{"formula": "double perovskite IrPr₂NaO₆", "xc": "r2SCAN", "shear modulus [GPa]": 54.8, "tensile modulus [GPa]": 143, "Poisson's coefficient ν": 0.31, "D_calc [g/cc]": 7.49, "bulk modulus under hydrostatic loading [GPa]": 123, "elastic anisotropy index Aᵁ": 0.37}